DFT results

compound	space group	system	method	remark	work function [eV]
monoclinic Ca$_2$Ga$_3$Al	Cm, monoclinic	(010) face, d$_{slab}$ = 9.0 Å	hybrid DFT (HSE06)	-	3.8
cubic BaPtGe	P2$_1$3, cubic	(001) face, d$_{slab}$ = 6.7 Å	DFT (r2SCAN)	-	2.9
HfNb2CN2	I4mm	(110) surface, 6.7 Å film	r2SCAN+SOC	-	2.8
cubic ScAuZnAl	F-43m, cubic	(110) face, d$_{slab}$ = 6.8 Å	MGGAC	-	4.2
Zr2Te	C2/m	(100) surface, 22.8 Å film	DFT (PBEsol)	-	4.1
rhombohedral Ru$_5$Ni$_2$	R-3m, rhombohedral	(11-20) face, d$_{slab}$ = 5.3 Å	DFT (r2SCAN)	-	4.6
trigonal ZnIr$_2$Sn$_2$	P-3m1, trigonal	(10-10) face, d$_{slab}$ = 11.3 Å	DFT (r2SCAN)	-	4.6
ytterbium(III) fluoride	-	film, in (010) orientation,, thickness ~10 Å, Br replacing the outermost F atoms	DFT (PBEsol)	doubtful	6.5